First-principles data

| crystal | symmetry | case | theory | remark | result |
|---|---|---|---|---|---|
| Ti3VC2P2 | P-6m2 | P-6m2 order with 20% unlike pairs | PBEsol+DMFT | - | largest lasting moment of a d shell in the paramagnet 0.177 μB; largest instantaneous moment of a d shell 1.785 μB; mass enhancement of the quasiparticles 1.138 |
| CTe2 | P42/mnm, no. 136 | P = 2 GPa | rVV10 | - | volume 31 Å³ per atom |
| zirconium titanium selenide (ZrTi2Se6) | C2/m, no. 12 | under biaxial strain of -1% in the (001) plane | rev-vdW-DF2 | - | density of states within about 0.2 eV of the Fermi level 0.240 states/eV per atom; energy relative to the unstrained cell 0.973 meV/atom; mean in-plane stress, positive in tension -0.589 GPa |
| Hg3Zn2Se5 | Cm | +3% uniaxial strain along [100] | DFT (r2SCAN) | - | longest distance from Hg to its first shell of neighbours 2.692 Å; mean transverse strain -0.907 % |
| intermetallic Nb3Ru | Pm-3n, no. 223 | under uniaxial strain of +1% in the [111] direction | WC | - | density of states within about 0.2 eV of the Fermi level 0.733 states/eV per atom |
| Pb2Zn3S4Se | R3m, no. 160 | - | DFT (PBEsol) | doubtful: the gap is so narrow that the bands may be crossed or inverted | theoretical smallest direct gap 0.925 eV |
| In3Al4As4Bi3 | R3m | at 2 GPa | DFT (PBEsol) | - | volume 28 Å³ per atom |
| lithium manganese oxide (Li7Mn5O12) | P2/m, no. 10 | under biaxial strain of -1% in the (100) plane | DFT (PBEsol) | - | net magnetic moment 0.5 μB per atom |
| Ag4HgGe2O7 | Cc, no. 9 | - | DFT (r2SCAN) | - | volume 15 Å³ per atom |
| WOBr2I2 | P1, no. 1 | - | r²SCAN-L | doubtful: it includes the strain energy of another functional's geometry | energy relative to the C2/m order 3.838 meV/atom |
| manganese vanadium platinum carbide (Mn4VPtC2) | Immm, no. 71 | - | optB88-vdW | doubtful: it includes the strain energy of another functional's geometry | formation energy -0.2 eV per atom |
| ZrMo2Si3C6 | P3m1, no. 156 | - | DFT (r2SCAN) | - | lattice constant a 3.189 Å; lattice constant c 16.45 Å; density 5.038 g/cm³; mean distance to the nearest neighbour 1.945 Å |
| chromium silicide (CrSi2) | Fddd, no. 70 | strained +2.25% in shear between [010] and [100] | DFT (LDA) | - | energy relative to the unstrained cell 3.175 meV/atom; shear stress 3.969 GPa |
| CaMo2O4 | I41/amd | - | hybrid DFT (HSE06) | - | net magnetic moment 0.0 μB per atom |
| MoNi3 | Pmmn | +2.4% biaxial strain in the (010) plane | DFT (r2SCAN) | - | longest distance from Ni to its first shell of neighbours 2.616 Å; strain normal to the (010) plane -1.579 % |
| ScPtPd2 | P4/mmm | - | SevenNet-0 (machine-learned potential) | - | volume 16 Å³ per atom |
| intermetallic ScHfPb | P4/nmm, no. 129 | - | PET-MAD-S 1.6 (machine-learned potential) | - | bulk modulus 73 GPa |
| lutetium scandium tantalum oxide (LuScTa2O8) | P2, no. 3 | (100) biaxial strain, ε_∥ = +1.5%, ε_⊥ = 0 | DFT (PBEsol) | - | hole mass (harmonic mean over directions) 2.112 m_e; energy relative to the unstrained cell 5.103 meV/atom; mean in-plane stress, positive in tension 4.960 GPa |
| intermetallic NbNi2Rh3Al2 | P3m1, no. 156 | - | DFT (PBEsol) | - | formation energy -0.4 eV per atom |
| HgMnSeTe | P3m1 | - | DFT (PBEsol) | - | density of states within about 0.2 eV of the Fermi level 0.200 states/eV per atom; spin polarisation near the Fermi level -58.06 %; largest spin moment on one atom 4.326 μB |
| intermetallic Lu3Ru2Al | P4/mmm, no. 123 | under biaxial strain of -1.2% in the (001) plane | PBEsol+DMFT | - | largest lasting moment of a d shell in the paramagnet 0.090 μB; largest instantaneous moment of a d shell 1.441 μB; mass enhancement of the quasiparticles 1.058 |
| LuAg5 | C2/m | - | DFT (PBEsol) | - | density of states within about 0.2 eV of the Fermi level 0.376 states/eV per atom; shear modulus (Hill average) 28.38 GPa; Young's modulus (Hill average) 78.06 GPa; Poisson's ratio (Hill average) 0.375; longitudinal speed of sound in a polycrystal 3.594 km/s; transverse speed of sound in a polycrystal 1.607 km/s |
| zirconium niobium boride (Zr2NbB4) | Immm, no. 71 | at the lattice parameters of Ti2NbB4 | DFT (r2SCAN) | - | density of states within about 0.2 eV of the Fermi level 0.322 states/eV per atom |
| TiVCr2N4 | Pmm2 | - | DFT (r2SCAN) | doubtful | net magnetic moment 0.4 μB per atom |